Calculated properties

formula; space group; system; functional; remark; result
Ca-site vacancy at the Ca/Si-terminated surface of the CrB-type CaSi(001) slab; -; unreconstructed surface; r2SCAN meta-GGA; "this method missed its lab check on pure metals' adatoms; its lowest form is Si vacancy plus Si on Ca's site; this ideal face wouldn't be stable in equilibrium; uses lower magnetic states in which it wasn't relaxed"; "migration barrier parallel to [100] 1.49 eV; saddle-point energy for migration along [100] relative to the path's lowest metastable state 0.85 eV"
Al3Zr; I4/mmm; Zr on Al's site paired with one Al vacancy, D023 structure; r2SCAN meta-GGA; "this method missed its lab check on diffusion in compounds; may not be converged with the cell's size"; "migration barrier along c 2.41 eV; defect formation energy plus migration barrier along the c axis, stoichiometric crystal at 300 °C 5.50 eV"